{"compound": "La2MgRhO6", "space_group": "P21/c", "method": "DFT (r2SCAN)", "remark": "55% if the elements aren't told apart", "surface area fraction of the dominant form on the equilibrium crystal shape [%]": 28}
{"compound": "Rh2AgZn3", "space_group": "Cmmm", "method": "r2SCAN+rVV10", "remark": "52% if the elements aren't told apart", "surface area fraction of the dominant form on the equilibrium crystal shape [%]": 36}
{"compound": "In2SnSe", "space_group": "I-42d", "method": "r2SCAN+rVV10", "remark": "71% if the elements aren't told apart", "surface area fraction of the dominant form on the equilibrium crystal shape [%]": 41}
{"compound": "Fe3Ir8", "space_group": "C2/m", "method": "DFT (r2SCAN)", "remark": "78% if the elements aren't told apart", "surface area fraction of the dominant form on the equilibrium crystal shape [%]": 41}
{"compound": "CoNi", "space_group": "R-3m", "method": "DFT (r2SCAN)", "remark": "57% if the elements aren't told apart", "surface area fraction of the dominant form on the equilibrium crystal shape [%]": 41}
{"compound": "Zr6ON5", "space_group": "C2/m", "method": "DFT (r2SCAN)", "remark": "89% if the elements aren't told apart", "surface area fraction of the dominant form on the equilibrium crystal shape [%]": 63}
{"compound": "Zr3Tc2Al", "space_group": "P4/mmm", "method": "DFT (r2SCAN)", "remark": "40% if the elements aren't told apart", "surface area fraction of the dominant form on the equilibrium crystal shape [%]": 22}